Computed values

Q: What does HSE06 on r2SCAN geometries give for an H atom (neighbours Zn at 1.64 Å (which has 3 O), Zn at 1.80 Å (3 O); nearest O at 2.69 and 2.81 Å) at interstitial H (charge -1; as H on metal; nearest metals Zn at 1.6 Å, Zn at 1.8 Å, Zn at 3.3 Å, Ga at 3.4 Å and Ga at 3.7 Å) in low-density non-crystalline InGaZnO₄ (mass density 5.24 g/cm³) (remark: such values missed their lab check, which had only other elements; a learned potential made the glass; usually not the lowest form at this charge; the sign means little, as η is near 1)?
A: The NQCC C_Q for ²H is 0.041 MHz and the η (EFG) is 0.93.